Calculated properties

According to r2SCAN+rVV10, the removal of one surface atom as PI3(g) on I/InP(110) with 10.9 I atoms nm⁻² adsorbed on the originally clean surface (1.47 nm² supercell) (remark: not checked against measurements; a rebuilt layer, which a real surface needn't reach; an upper bound) has an E_rem, lowest value among the sites found, any ligands sourced from the surface of 1.71 eV.
At the r2SCAN ΔSCF on r2SCAN+rVV10 geometries level, a surface Zn atom (bonded to 3 O, and to N of the adsorbate; 1.1 Å below the adsorbate-free surface's top heavy atom; one of 2 alike) beside the adsorbed product of the step O-H* + ZrCp(NMe2)3 → O-Zr(C5H5)(NMe2)2* + HNMe2 on hydroxylated wurtzite ZnO(0001), with 5.6 bridging OH per nm² (coverage 0.92 per nm²) (remark: its lab check passed, but had no case like this; the slab has an unscreened polarization field; the slab's own field lowers the top's lines by roughly 0.2 eV against the substrate's; the product may have lower forms) shows a zinc 2p3/2 core-electron binding energy shift (ΔCEBE) from the same level in the substrate of 0.04 eV and an initial-state component of the Zn 2p3/2 binding energy shift with respect to the substrate line of 0.10 eV.
At the rev-vdW-DF2//r2SCAN+rVV10 level, CoCp2 adsorbed on Si(110), with one H on each top Si atom (coverage 0.80 per nm², intact) (remark: not checked against measurements) shows an adsorption energy, negative when adsorption is favourable of -0.40 eV.
At the DD-r2SCAN level, the complex formed by Be at the B position and a B vacancy in c-BAs (ground-state structure at each charge state q) (remark: the spin is unsure; not checked against measurements) shows a minimum principal component of the elastic dipole tensor, charge state -1, Fermi level at the valence band maximum (positive for expansion) of -11.4 eV, a middle eigenvalue of the elastic dipole tensor, charge state -1, E_F at the valence band maximum (positive for lattice expansion) of 4.0 eV and a largest principal value of the elastic dipole tensor in charge state -1 with the Fermi level at the VBM (positive for lattice expansion) of 14.5 eV.
At the rev-vdW-DF2 level, the reaction Al(CH3CH(CH2)CH3)3* → Al(CH3CH(CH2)CH3)2* + CH3CH(CH2)CH3* on Al/Sc-terminated Al3Sc(111) precovered with 2.0 acac per nm² (2.03 nm² cell, acac: acetylacetonate) (remark: the layer rearranges into a higher form than its reference, and a lower one may exist) shows a transition-state Al–C bond length for the bond being broken of 2.63 angstrom, a ν‡ (magnitude of the imaginary frequency, fixed slab) of 118 cm-1, a net QTAIM charge on the adsorbate in the transition state of -0.86 e and a ZPE correction to E_a,fwd of -0.02 eV.
At the PBEsol on r2SCAN+rVV10 geometries level, a freestanding Hf0.5Zr0.5O2 membrane with (100) faces and 8 cation layers, derived from the tetragonal P42/nmc polymorph (indices based on a 3.6 × 3.6 × 5.2 Å unit cell, alternating Hf/Zr layers, 1 substitution(s) of 2 Cl for one O per 37 Å² on each side) (remark: not checked against measurements) shows a surface energy (mean of both faces, relative to the crystal and free HCl and H2O at 0 K) of 0.46 J/m², a relative energy (references: monoclinic P21/c bulk, free HCl and free H2O, 0 K) of 240.0 meV per cation, a polymorph energy of the bulk from which the slab was cut, measured from the monoclinic (P21/c) bulk of 106.7 meV per cation and a magnitude of the vacuum-level step across the film of 0.00 eV.
At the DD-PBE0 level, fluorine substituting for oxygen in amorphous indium gallium oxide with In:Ga = 2:1 (on O site, pre-defect bond distances to Ga/In/In = 1.90/2.03/2.18 Å) (remark: a learned potential made the glass; not checked against measurements; one site in one model) shows a Fermi level, counted upwards from the conduction band minimum, at which the ion takes two electrons and parts into a neutral O vacancy and a distant ion (charge +1) of 0.64 eV.
According to RPBE//rev-vdW-DF2, the CHNH2* → CNH2* + H* step on a η2-CuAl(001) slab with Al/Cu termination, Miller indices referred to axes b < c < a has an activation barrier relative to the adsorbed reactant of 1.44 eV.
According to r2SCAN molecular dynamics, the recoil ejection of F from the surface of SiO2 α-cristobalite (101) with 4.9 Q3 silanols per nm², subsequently modified by adding 0.6 HF per nm² (F coordinated to 1 Si of the surface and sitting 1.62 Å below the top atom, one run after a 8.628 eV kick straight out along the normal, lateral cell area 1.63 nm², 0 K) has an upward displacement of the F atom at 5.99 fs of 0.54 angstrom, an upward displacement of the F atom at 12.99 fs of 1.07 angstrom, an upward displacement of the F atom at 19.84 fs of 1.51 angstrom, an upward displacement of the F atom at 30.34 fs of 2.07 angstrom, an upward displacement of the F atom at 39.34 fs of 2.51 angstrom and an upward displacement of the F atom at 51.34 fs of 3.04 angstrom.
According to ωB97M-V/SMD//B3LYP-D4 with 12 explicit outer waters, the aqueous equilibrium [ReO3(OH)(H2O)] + H3PO4 ⇌ [ReO3(H2PO4)(H2O)2] (ligand, in any protonation state: phosphate) (remark: not checked against measurements, and ωB97M-V/SMD's mean absolute error on binding constants is 2.5 log units; a species may have a lower form) has a log K at 25 °C of 0.7 and a standard Gibbs free energy of reaction at 25 °C of -3.9 kJ mol⁻¹.
According to optB88-vdW//rev-vdW-DF2, atomic I adsorbed on Si-terminated tetragonal MoSi2(112) precovered with 4.0 PF3 per nm² (supercell area of 1.24 nm²) (remark: the same calculation in rev-vdW-DF2 missed its lab check on clean surfaces; the layer rearranges into a lower form than its reference; an adsorbed state may be short-lived; the layer has a lower arrangement that the search missed; the search may have missed a lower arrangement of the layer) has a surface binding energy of the adsorbate, E_b (negative if bound) of -2.88 eV.
At the B3LYP-D4/C-PCM level, the second transition state in the aqueous oxidation of the Si-Si bond of SiH(OH)2-SiH3 (a cluster model of silicon) by ClO⁻ (3 further explicit waters, etchant at 1 mol/L, multistep oxidation; at this point: Si-O forms, Si-Si breaks and O-Cl breaks) shows a r(Si–Si_leaving) of 2.437 angstrom and an imaginary frequency magnitude of 326 cm-1.
At the transition-state theory on RPBE with r2SCAN+rVV10's prefactor level, a single Co adatom on the Ru(0001) surface whose outermost layer is one-quarter Ir (remark: not checked against measurements; the added element's arrangement is assumed) shows a hopping rate per path in the easiest direction at 25 °C of 3.5e+08 s⁻¹, a hopping rate per path in the easiest direction at 100 °C of 2.1e+09 s⁻¹, a hopping rate per path in the easiest direction at 250 °C of 1.6e+10 s⁻¹ and a hopping rate per path in the easiest direction at 400 °C of 5.1e+10 s⁻¹.
According to r2SCAN+rVV10, the band of the skeletal bend at C bonded to three C and Ru (the lower in wavenumber of 2 such; 2 modes per cell) at the reacting site after the step Ru(dmbd)(CO)3 → Ru(dmbd)(CO)2* + CO* (dmbd = 2,3-dimethylbutadiene) on bare Al(111) (1.1 nm² cell) (remark: not checked against measurements; the product may have lower forms) has an integrated IR absorption intensity per cell, polarised along the surface normal of 1.4 km/mol.
According to DD-r2SCAN, a N interstitial in AlN (N↑ − N↓ equivalent to 1 μB at q = +2 and 2 μB at q = +1) (remark: such values missed their lab check) has a reorganization energy in charge state +2, from the optimized geometry of charge state +1 of 1.07 eV, a Huang–Rhys S of the final charge state +2 after a vertical transition at the geometry of charge state +1 of 28, an energy of the effective phonon mode at charge +2, 1D configuration coordinate for the +2/+1 transition of 33 meV, a reorganization energy in charge state +1, from the optimized geometry of charge state +2 of 1.70 eV, a Huang–Rhys S of the final charge state +1 after a vertical transition at the geometry of charge state +2 of 26 and an energy of the effective phonon mode at charge +1, 1D configuration coordinate for the +2/+1 transition of 61 meV.
At the LAK on r2SCAN geometries level, a Ga atom (bonded to 4 O; 3.42 Å from the defect) at an O vacancy (charge +2; the missing O was bonded to 3 Ga; nearest metals Ga at 1.6 Å, Ga at 2.3 Å, Ga at 3.0 Å, Ga at 3.2 Å and Ga at 3.3 Å) in a-InGaZnO (In:Ga:Zn = 1:4:1) (remark: such values missed their lab check; a learned potential made the glass; includes a lasting rearrangement of the glass) shows a ⁷¹Ga quadrupole coupling C_Q (eQV_zz/h) of 21.5 MHz.